According to r²SCAN, Ti2PdSn (I4/mmm) has a TC of 211 K.

According to r²SCAN, RuMn4V5 (P4/mmm) (remark: may be wrong, to judge by measurements) has a TC of 2550 K, a mean-field critical temperature of 3620 K, a Curie–Weiss θ of -6160 K and a bandwidth of spin-wave excitations of 937 meV.

According to r²SCAN, SnMnNi2O6 (R3) has a TC of 111 K, a mean-field critical temperature of 175 K, a Curie–Weiss θ of -166 K and a bandwidth of spin-wave excitations of 61 meV.

According to r²SCAN, Co2ScYGe2 (P-3m1) has a TC of 123 K.

According to r²SCAN, AuPt2Rh (P4/mmm) has a TC of 502 K.

According to r2SCAN+U, EuPdIn2 (Cmcm) has a TC of 25 K, a mean-field critical temperature of 35 K, a Curie–Weiss θ of 35 K and a bandwidth of spin-wave excitations of 5.2 meV.

According to r²SCAN, IrMnCl6 (C2) has a TC of 117 K, a spin stiffness D of 170 meV Å² and an exchange stiffness parameter of 1.5 pJ/m.

According to r²SCAN, Ni2TeO6 (P42/mnm) has a TC of 287 K, a mean-field critical temperature of 565 K, a bandwidth of spin-wave excitations of 583 meV, a spin stiffness D of 196 meV Å² and an exchange stiffness parameter of 1.7 pJ/m.

At the r²SCAN level, Cu4FeSc5 (P4/mmm) shows a TC of 573 K and a bandwidth of spin-wave excitations of 614 meV.

According to r²SCAN, Bi2VSc6 (P-62m) has a TC of 404 K, a mean-field critical temperature of 584 K, a Curie–Weiss θ of 584 K and a bandwidth of spin-wave excitations of 245 meV.

At the r²SCAN level, MnHf3Sc3Sb2 (P-62m) shows a TC of 256 K, a mean-field critical temperature of 456 K, a Curie–Weiss θ of 456 K, a bandwidth of spin-wave excitations of 179 meV, a spin stiffness D of 389 meV Å² and an exchange stiffness parameter of 1.9 pJ/m.

At the r²SCAN level, TcNiBi2O6 (P21/c) shows a TC of 71 K, a mean-field critical temperature of 113 K, a Curie–Weiss θ of -144 K, a bandwidth of spin-wave excitations of 36 meV, a spin stiffness D of 196 meV Å² and an exchange stiffness parameter of 0.64 pJ/m.

At the r²SCAN level, In3Pt12Mo (P4/mmm) shows a TC of 75 K, a mean-field critical temperature of 208 K and a Curie–Weiss θ of 208 K.

At the r²SCAN level, Bi2Ba6NSe (P21/c) shows a TC of 16 K, a mean-field critical temperature of 18 K, a Curie–Weiss θ of 18 K, a bandwidth of spin-wave excitations of 72 meV, a spin stiffness D of 346 meV Å² and an exchange stiffness parameter of 0.32 pJ/m.

At the r²SCAN level, In3Pd12Mo (P4/mmm) shows a TC of 89 K.

According to r²SCAN, Ni2NaAtO6 (R3) has a TC of 203 K, a mean-field critical temperature of 284 K, a Curie–Weiss θ of -307 K and a bandwidth of spin-wave excitations of 86 meV.